Al2 As2 In3 P3 (R3m); r2SCAN+D3(BJ); me* 0.11 m_e
Ac1 Cs2 La1 S1 Se3 (Pm); B3PW91; calculated VBM–CBM gap 3.55 eV